r2SCAN meta-GGA predicts that H interstitial near the Ge(111) interface with GeO2 (site in a-GeO2 at 1.2 Å from interface no. 1, coordinated by 1 O in the +1 state and by 1 O in the -1 state) (remark: one site in one model; shallow levels aren't counted) has a stable charge across the gap of Ge of 1 e.